{"formula": "NaAg2IrBr8", "sg": "P-1", "xc": "r²SCAN+rVV10", "net moment [μB/atom]": 0.00}